{"formula": "amorphous SiO2 with 4.1 OH per nm²", "case": "band of the C-H stretch of CH2 bonded to C and N (the 2nd highest in wavenumber of 3 such; one mode per cell) at the reacting site after the step O-H* + SiMe3(NC4H8) → O-SiMe2(NC4H8)* + CH4, 1.5 nm² cell", "xc": "r2SCAN+rVV10", "remark": "not checked against measurements; one small patch, and a learned potential made the glass; the product may have lower forms", "infrared intensity I⊥ (per cell, field perpendicular to the surface plane) [km/mol]": 5.5}
{"formula": "hydroxyl-covered (0001) face of alpha-Al2O3 with 15.3 bridged OH groups/nm²", "case": "band of the bend of OH bonded to two Al (the 2nd highest in wavenumber of 4 such; 2 modes per cell) at the reacting site before the step Ru(chd)(CO)3 → Ru(chd)(CO)2* + CO (chd = 1,3-cyclohexadiene), 1.4 nm² cell", "xc": "DFT (PBEsol)", "remark": "not checked against measurements", "infrared intensity I⊥ (per cell, field perpendicular to the surface plane) [km/mol]": 8.2}
{"formula": "a-InGaZnO4 terminated by OH at an areal density of 6.9 nm⁻²", "case": "band of the rock of CH3 bonded to Al (the lower in wavenumber of 2 such; 2 modes per cell) at the reacting site after the step O-H* + AlMe3 → O-AlMe2* + CH4, 1.2 nm² cell", "xc": "rev-vdW-DF2", "remark": "not checked against measurements; one small patch, and a learned potential made the glass; the product may have lower forms", "infrared intensity I⊥ (per cell, field perpendicular to the surface plane) [km/mol]": 5.2}
{"formula": "(001) face of silicon (2×1 structure, rest of the surface covered with H)", "case": "band of the rock of GeH3 bonded to Ge (2 modes per cell) at the reacting site before the step GeH3* → GeH* + H2(g) (at the two atoms of one dimer (Ge-GeH3 and Ge-H)), 2.4 nm² cell", "xc": "r2SCAN+rVV10", "remark": "not checked against measurements", "infrared intensity I⊥ (per cell, field perpendicular to the surface plane) [km/mol]": 1.1}